First-principles data

Crystal; Symmetry; System; Functional; Remark; Electron effective mass m* [m₀]
Hf2S3Se; C2/m; -; HSE06+D3(BJ); doubtful; 0.39
CdGa2HfO6; P-3m1; -; rVV10; -; 0.27
NaLi2AcP2; P-3m1; -; DFT (LDA); -; 0.38
BeCu2Cl4; I-42m; -; DFT-PBEsol; -; 0.35
ZrTiPdPtSi2; I212121; -; r²SCAN+D3(BJ); doubtful; 1.27
YBi3O4Se2; Amm2; -; DFT-PBEsol; doubtful; 0.58
ZnCdAt4; P2221; SL with (m, n) = (2, 2); DFT (r2SCAN); -; 0.23
CsNaZnS2; C2/c; -; r²SCAN+D3(BJ); -; 0.28
NaMgVO4; Cmcm; -; MS1; -; 5.78
LaInS2; R-3m; -; DFT-PBEsol; -; 1.28
Ge5SnN8; R-3m; -; DFT-PBEsol; -; 0.18
Sr3ZnO4; Cmmm; -; rMGGAC; -; 0.35
Ti2HgIBr3; Cm; -; DFT (r2SCAN); doubtful: the gap is so narrow that the bands may be inverted; 1.38
CsRbCu2BrCl3; Cm; -; DFT (r2SCAN); -; 0.38
CdSnO3; R3c; -; DFT (LDA); -; 0.15
KRbLaYTeS3; Pm; -; r²SCAN+rVV10; doubtful; 0.57
YGaAl3N5; Imm2; -; revTPSS; -; 0.30
CsAg2I3; Immm; -; r²SCAN+D3(BJ)-ATM+SOC; doubtful; 0.27
BiSb3Se6; Pm; -; r²SCAN+D3(BJ); -; 0.14
Cd3Sc3P3SeS2; Cm; -; DFT-PBEsol; -; 0.23
Na2HgSnS4; I-4; -; DFT (r2SCAN); -; 0.31
CsK4CuO2S; P4/mmm; -; DFT (r2SCAN); doubtful; 0.82
Mg4ZnO5; I4/m; -; DFT (r2SCAN); -; 0.35
barium hexafluorotitanate; Cmme; -; DFT-PBEsol; doubtful; 4.91